{"formula": "cubic Fe", "sg": "Im-3m", "case": "substitutional Si on the Fe site at the 1/2⟨111⟩ edge dislocation, dislocation with b = 1/2⟨111⟩ lying along ⟨112⟩ in the (110) slip plane, defect–image distance 7.0 Å along the line", "xc": "RPBE", "remark": "functionals differ widely in iron", "Hirshfeld magnetic moment of Si at the dislocation core [Bohr magnetons]": 0.08}